Calculated properties

HSE06 predicts that Sr2AsBr (R-3m) has a B_0 of 29 GPa. MACE-MPA-0 (machine-learned potential) predicts that the cobalt platinum silicide Co3Pt2Si5 (C2/m) (remark: without LO-TO splitting) has a top zone-centre optical mode of 382 cm^-1. MACE-MPA-0+D3(BJ) (machine-learned potential) predicts that ordered Ga0.5Al0.5Se (P-6m2) (biaxial ε_∥ = -2%, (0001) plane) has an energy difference ΔE with respect to the unstrained lattice of 7.558 meV/atom and an average of the two in-plane principal stresses (tension taken as positive) of -2.623 GPa. r2SCAN+D3(BJ) predicts that C10H10Br4N2Pt (C2/m) has a volume of 12.5 Å³ per atom.